DFT results

| Formula | Space group | System | measured | Theory | Remark | Result |
|---|---|---|---|---|---|---|
| SiCl(CH3)2 adsorbed on W(110) | - | - | - | rev-vdW-DF2 | some starts fell apart, so it may be short-lived | q$_{Bader}$(ads) -0.38 e; ΔΦ (after minus before adsorption) at one adsorbate per 1.14 nm² -0.59 eV; highest harmonic vibrational frequency of the adsorbate 3036 cm⁻¹ |
| gas-phase ion-pair formation e⁻ + Ir(acac) → Ir⁺ + acac⁻ + e⁻ | - | acac: acetylacetonato | - | r²SCAN-D4//ωB97X-D3(BJ) | not checked against measurements; includes a large, rough spin-orbit shift; a ground state's spin is unsure | thermochemical threshold at 0 K 9.57 eV |
| amorphous SiBCN (hydrogen content 8 at.%, cell composition Si$_{28}$B$_{24}$N$_{54}$C$_{8}$H$_{10}$) | - | reaction Si-N + H2 → Si-H + H-N of one molecule with one Si-N bond, at one representative 1.75 Å Si–N bond, attacked Si coordinated by 4 N, leaving N by 1 B and 2 Si at 109° and 129° to that bond | - | r²SCAN+rVV10 | barely checked against measurements; the glass is a bond-switching model; this glass's gap and easiest reactions may be those of defects; probably about 0.2 eV too low, to judge by coupled cluster on molecules; the attacked bond doesn't fully break | energy of the activated complex relative to the free gas and the bare glass 2.98 eV; ΔE‡ relative to the molecule's lowest minimum beside the bond 2.64 eV |
| HfO$_{2}$/SiO$_{2}$/Si(001) stack with La doping in the dielectric | - | model's only O atom bonded to two La and one Si in the amorphous HfO2 in a stack | - | PBEsol on HSE06 geometries | atoms' shifts narrowly missed their lab check; one small model of the interface; includes this model's interface dipole | initial-state O 1s binding-energy shift (relative to the mean line inside the amorphous SiO2 on the channel's upper face) -0.85 eV |
| reaction Al(CH3CH(CH2)CH3)2(CH3)* → Al(CH3CH(CH2)CH3)(CH3)* + CH3CH(CH2)CH3* on Al-terminated Al3Ta(110) | - | - | - | harmonic transition-state theory on optB88-vdW//rev-vdW-DF2 | the same calculation in rev-vdW-DF2 missed its lab check on barriers; a bond is so stretched that an adsorbate may be little more than its pieces; the saddle has no imaginary mode on a rigid slab; the path may not begin at the reactant's pose | decadic logarithm of the forward rate coefficient in s⁻¹ at 200 °C 8.6; decadic logarithm of the forward rate coefficient in s⁻¹ at 300 °C 9.2; decadic logarithm of the forward rate coefficient in s⁻¹ at 400 °C 9.7 |
| GaN | - | substitutional Cr on the Ga site, charge 0, spin 3/2, about C1 symmetry, nucleus: Ga with 4 N at 1.94 to 1.96 Å, 3.21 Å from the atom with the most spin | - | HSE06 | the isotropic part lacks core polarization | ⁶⁹Ga isotropic hyperfine coupling 17.3 MHz; Ga-69 dipolar hyperfine constant A$_{dip}$ (A∥ = A$_{iso}$ + 2A_dip) 1.04 MHz |
| alpha-Ti | - | - | electron–phonon coupling constant 0.38 (hcp) | PBEsol | not checked against measurements; the lattice has imaginary phonons at 295 K in one or more functionals | λ$_{e}$-ph 0.608; a-axis transport EPC constant 0.689; λ$_{tr}$ along the c axis 0.732; Allen-Dynes logarithmic average phonon frequency 14.7 meV |
| amorphous InGaZnO4 (cooled at 3 K/ps) | - | In atom (bonded to 5 O; 3.17 Å from the defect) at interstitial H (charge -1; as a hydroxyl; nearest metals Ga at 2.3 Å, Ga at 2.5 Å, In at 2.7 Å, In at 2.9 Å and Ga at 2.9 Å) | - | LAK on r²SCAN geometries | such values missed their lab check, which had only other elements; a learned potential made the glass; it may ionize in a larger cell; metals trap two of the electrons, and in HSE06 such forms are almost never as stable as charge +1; includes a lasting rearrangement of the glass | QCC C_Q for In-115 329 MHz |
| gaseous CoCl | - | name: cobalt monochloride | - | CCSD(T)//ωB97X-D3(BJ) | not checked against measurements; spin-contaminated | IP_ad 8.55 eV; vertical first electron affinity 1.53 eV; adiabatic EA 1.58 eV; VDE (anion) 1.88 eV |
| extrinsic stacking fault on (1 1 1) with displacement vector 1/6[1 1 -2] on each of two planes in fcc Rh | - | - | - | r2SCAN | not checked against measurements | stacking fault energy 0.237 J/m² |
| ZrN | Fm-3m | free-standing 0.23 nm thick (100) film, 1 atomic layer | - | PBEsol on rescaled r²SCAN geometries | a slightly lower magnetic state may exist | electronic density of states at the Fermi energy, N(E$_{F}$) 0.848 states/(eV atom) |
| a-HfO$_{2}$ (6.7 OH/nm²) | - | reaction OH* + triazole → C2H2N3* + H2O (triazole = 1,2,4-triazole), 1.19 nm² periodic slab, gas held at 10 Pa | - | transition-state theory on HSE06-D3(BJ)//r²SCAN+rVV10 | r2SCAN+rVV10 missed its lab check on sticking probabilities; a lower path may exist; one patch of a glass that a learned potential made | E$_{a}$(from adsorbed state, 250 °C) in the Arrhenius rate law 0.61 eV; log k (base 10, k in s⁻¹) for the surface reaction from the adsorbed state at 250 °C 6.9; log10 of the reaction probability at 250 °C 0.0 |
| AlN(10$\bar{1}$0) surface with every topmost Al capped by one NH$_{2}$ and every topmost N by one H | - | O atom (in ClMoO2; bonded to Mo; accepting an H bond from N; one of 2 alike) of the adsorbed product of the step N-H* + MoO2Cl2 → N-MoO2Cl* + HCl, adsorbed at an areal density of 1.08/nm² | - | r²SCAN+rVV10 | the product may have lower forms | oxygen–molybdenum bond length 1.73 Å; H···A hydrogen-bond length (accepted from N) 1.82 Å; perpendicular height above the outermost heavy atom of the adsorbate-free substrate 0.8 Å |
| Al$_{3}$V | No. 139 | vanadium antisite on the Al site, Al on 4d in the ideal crystal, tetragonal D0_22 polymorph | - | RPBE | it's magnetic in only some functionals | m$_{loc}$(V defect), sign relative to the total moment of the cell 0.00 μ_B |
| gas-phase reaction GaCl(OH)2 → Ga(OH)2 + Cl | - | - | - | r²SCAN-D4//PBE0-D3(BJ) | not checked against measurements | bond dissociation enthalpy, ΔH_298 409.5 kJ/mol |
| Hf$_{0.5}$Zr$_{0.5}$O$_{2}$:Pb (Pca2₁, 3.12% cation-site substitution, 1.56% of O sites vacant for charge balance) | - | cell relaxed to zero stress, single Zr$_{16}$Hf$_{15}$PbO$_{63}$ SQS, lowest-energy polarization inversion path found with no imposed uniformity, 32 f.u. | - | HSE06 on r²SCAN+rVV10 geometries | not checked against measurements; the saddle is unconfirmed | polarization reversal barrier 45.1 meV per formula unit |
| gas-phase reaction AlMe2(OH) → AlMe2 + OH | - | - | - | CCSD(T)//PBE0-D3(BJ) | not checked against measurements | bond dissociation enthalpy, ΔH_298 549.0 kJ/mol |
| reaction Ir(MeCp)(chd)* → Ir(cyclo[C(CH2)CHCHCHCH])(chd)* + H* on Ir(111) precovered with 5.0 O per nm² | - | 1.61 nm² cell, chd: 1,3-cyclohexadiene | - | r²SCAN+rVV10//rev-vdW-DF2 | the same calculation in rev-vdW-DF2 missed its lab check on clean surfaces' barriers | forward barrier E$_{a}$,fwd, referenced to the adsorbed reactant 0.70 eV; TS energy shift, covered minus clean surface, gas-referenced -0.08 eV |
| pseudomorphic Zr on bare TiN(100) | - | - | - | r²SCAN+rVV10 | - | pseudomorphic biaxial strain against an fcc (100) layer at unchanged atomic volume (positive if stretched) -6.8 % |
| MoHCl3 adsorbed on Mo(110) | - | - | - | RPBE//rev-vdW-DF2 | the same calculation in rev-vdW-DF2 missed its lab check; some starts fell apart, so it may be short-lived | formation energy relative to Mo(s), HCl(g) and H$_{2}$(g) -3.59 eV |
| gaseous Ge(OH)(OtBu) | - | name: (tert-butoxo)(hydroxo)germanium | - | ωB97M-V without VV10//ωB97X-D3(BJ) | - | total dipole moment 2.43 D |
| aqueous-phase transformation of the distorted octahedral complex [ZrCl(OH)$_{3}$(H$_{2}$O)$_{2}$] into the trigonal bipyramidal complex [ZrCl(OH)$_{3}$(H$_{2}$O)] (both singlets) | - | liquid water as the balancing species | - | r²SCAN-D4/SMD//B3LYP-D4 with no outer waters | not checked against measurements | change in standard Gibbs free energy at 25 °C 26.4 kJ/mol |
| BAs | No. 216 | tensile loading in the [111] direction, uniaxial stress state | - | r2SCAN | - | elastic modulus E in the small-strain limit 342 GPa |
| In-Zn-O in the amorphous phase (In:Zn at. ratio 1:1) | - | In atom (neighbours O at 2.09, 2.12, 2.16, 2.22 and 2.58 Å; nearest metal Zn at 3.00 Å; 2.09 Å from the defect) with the most spin in its sphere at an O vacancy (charge +1; the missing O was bonded to 3 In and 1 Zn; nearest metals Zn at 1.8 Å, In at 2.1 Å, In at 2.1 Å, In at 2.9 Å and In at 3.1 Å) | - | r2SCAN | not checked against measurements; a learned potential made the glass; it may ionize in a larger cell; this method's Ga and In couplings were 30 to 70% too small in two measured radicals; the isotropic part lacks core polarization; this form is never the stable one in HSE06 | isotropic hyperfine constant A$_{iso}$ of ¹¹⁵In 1483 MHz; smallest-magnitude principal value of the ¹¹⁵In hyperfine tensor 1433 MHz; ¹¹⁵In hyperfine coupling tensor principal component (intermediate in magnitude) 1439 MHz; ¹¹⁵In hyperfine coupling tensor principal component (largest in magnitude) 1576 MHz |